Q: What does strained cells' levels (r²SCAN, without spin-orbit coupling) give for tetragonal NaZn2GaTe4 (sodium zinc gallium telluride) [I-42m, no. 121]?
A: The DP constant for holes is 1.1 eV.

Q: What does strained cells' levels (r²SCAN, without spin-orbit coupling) give for hexagonal Ba3Co(CN)3 [P6_3/m, no. 176]?
A: The DP constant for holes is 1.7 eV.

Task: estimate the strained cells' levels (r²SCAN, without spin-orbit coupling) result for monoclinic Bi3ScS6 (bismuth scandium sulfide) [P2_1/m, no. 11] (temperature: 600, bands: hse06, carriers: holes, doping: 19).
Answer: DP constant for holes 0.9 eV

Task: estimate the strained cells' levels (r²SCAN, without spin-orbit coupling) result for Ca9Sn3O2 [P-3m1].
Answer: DP constant for holes 2.2 eV

Task: estimate the strained cells' levels (r²SCAN, without spin-orbit coupling) result for tetragonal Ag2GaBSe4 [I-4, no. 82] (temperature: 600, bands: hse06, carriers: holes, doping: 19).
Answer: DP constant for holes 2.1 eV

Q: What does strained cells' levels (r²SCAN, without spin-orbit coupling) give for monoclinic Pb2P2S6 [P2_1/c, no. 14]?
A: The DP constant for holes is 1.1 eV.

Task: estimate the strained cells' levels (r²SCAN, without spin-orbit coupling) result for ZrSe2 [P-3m1].
Answer: DP constant for holes 2.9 eV

Task: estimate the strained cells' levels (r²SCAN, without spin-orbit coupling) result for β-GaS.
Answer: DP constant for holes 3.5 eV

Task: estimate the strained cells' levels (r²SCAN, without spin-orbit coupling) result for NaCl-type SrSe.
Answer: DP constant for holes 1.7 eV

Q: What does strained cells' levels (r²SCAN, without spin-orbit coupling) give for Ag2BeSiTe4 [I-4]?
A: The DP constant for holes is 2.1 eV.

Task: estimate the strained cells' levels (r²SCAN, without spin-orbit coupling) result for tetragonal Al2BiP (aluminum bismuth phosphide) [I-42d, no. 122].
Answer: DP constant for holes 1.7 eV

Task: estimate the strained cells' levels (r²SCAN, without spin-orbit coupling) result for chalcopyrite AgAlSe2.
Answer: DP constant for holes 1.5 eV

Task: estimate the strained cells' levels (r²SCAN, without spin-orbit coupling) result for rhombohedral In4SnS8 (indium tin sulfide) [R3m, no. 160].
Answer: DP constant for holes 1.5 eV

Task: estimate the strained cells' levels (r²SCAN, without spin-orbit coupling) result for 2H-SnS2 [P-3m1, no. 164].
Answer: DP constant for holes 3.3 eV

Task: estimate the strained cells' levels (r²SCAN, without spin-orbit coupling) result for rhombohedral ZnGaPS [R3m, no. 160].
Answer: DP constant for holes 2.8 eV

Task: estimate the strained cells' levels (r²SCAN, without spin-orbit coupling) result for Sn2SeS [Pmc21].
Answer: DP constant for holes 4.2 eV

Task: estimate the strained cells' levels (r²SCAN, without spin-orbit coupling) result for orthorhombic SrSCl [Immm, no. 71].
Answer: DP constant for holes 1.4 eV

Q: What does strained cells' levels (r²SCAN, without spin-orbit coupling) give for Ag2SiTe2Se [Cmc21] (temperature: 300, bands: hse06, carriers: holes, doping: 19)?
A: The DP constant for holes is 2.6 eV.

Q: What does strained cells' levels (r²SCAN, without spin-orbit coupling) give for rhombohedral MgIn2N2 (magnesium indium nitride) [R-3m, no. 166]?
A: The DP constant for holes is 4.0 eV.

Task: estimate the strained cells' levels (r²SCAN, without spin-orbit coupling) result for orthorhombic Mg3Te2Se [Cmc2_1, no. 36] (temperature: 600, bands: hse06, carriers: holes, doping: 19).
Answer: DP constant for holes 2.3 eV

Task: estimate the strained cells' levels (r²SCAN, without spin-orbit coupling) result for tetragonal Al2BiAs (aluminum bismuth arsenide) [I-42d, no. 122].
Answer: DP constant for holes 1.8 eV

Task: estimate the strained cells' levels (r²SCAN, without spin-orbit coupling) result for orthorhombic Zn5Te4S [Imm2, no. 44].
Answer: DP constant for holes 2.7 eV

Q: What does strained cells' levels (r²SCAN, without spin-orbit coupling) give for CdBeSe2 [I-42d] (temperature: 300, bands: hse06, carriers: holes, doping: 19)?
A: The DP constant for holes is 1.2 eV.

Q: What does strained cells' levels (r²SCAN, without spin-orbit coupling) give for In4(P2S6)3 [P21/c]?
A: The DP constant for holes is 0.8 eV.